crystal & case & functional & remark & result \\
\hline
isolated He⁰–Cd⁰ atom pair & lowest-lying state found, measured from the free-atom dissociation limit & scalar-relativistic ωB97M-V & not checked against measurements & E$_{int}$ at R = 2.2 Å 0.499 eV; E$_{int}$ at R = 2.4 Å 0.289 eV; E$_{int}$ at R = 2.6 Å 0.165 eV; E$_{int}$ at R = 2.8 Å 0.091 eV; E$_{int}$ at R = 3 Å 0.049 eV; E$_{int}$ at R = 3.25 Å 0.020 eV \\
acac_ad + H$_2$O_ad → Hacac_ad + OH_ad on the (211) surface of Rh & Hacac: acetylacetone (enol), acac: acetylacetonate & optB88-vdW//rev-vdW-DF2 & not checked against measurements & reaction energy for separately adsorbed reactants and products -0.21 eV \\